Simulation summary

Calculations on Sr3Ir2Sn4 (space group C2/m) with DFT (r2SCAN) yield a V<sub>zz</sub>(Ir) of 9.14 ×10²¹ V/m², an EFG asymmetry parameter η at the Ir site of 0.63, an absolute value of the nuclear quadrupole coupling constant of iridium of 180 MHz and a highest-frequency Ir NQR line of 96.0 MHz.